rMS-RPBEl gives TaZrN2 (space group P-62m, No. 189) a density of states N(E) averaged over approximately E_F ± 0.4 eV of 0.508 states/eV per atom.

PET-MAD-S 1.6 (machine-learned potential) gives Cd4S2SeTe (space group I-4) an incompressibility of 50 GPa.

vdW-DF-cx predicts that Ba2SrCaCu (space group P4/mmm) has a cell volume per atom of 43 Å^3/atom.

DFT-r2SCAN predicts that MnFeAl2 (space group P4/mmm, No. 123) (remark: doubtful: it relaxed to a cell whose proportions differ from the given one's by over 8%) has a single-crystal elastic constant C33 of 167.7 GPa, a single-crystal elastic constant C44 of 16.12 GPa and a largest local magnetic moment (spin contribution) of 3.359 Bohr magnetons.

DFT-HSE06 gives cubic double perovskite Sr2AlTaO6 (ε_[001] = -2.4%, uniaxial) (remark: without LO-TO splitting) a highest-frequency Γ mode without LO–TO splitting of 901 cm^-1.

DFT-r2SCAN gives WTaMo4 (space group Cmmm, No. 65) a heat of formation of -0.1 eV atom⁻¹.

DFT-PBEsol predicts that TiVP (space group Pmmn, No. 59) has a heat of formation of -1.1 eV atom⁻¹.

DFT-r2SCAN gives HfTaSi (space group P4/nmm, No. 129) a c-axis resistivity scaling figure of merit (ρ_0λ) of 29.16 10⁻¹⁶ Ω m².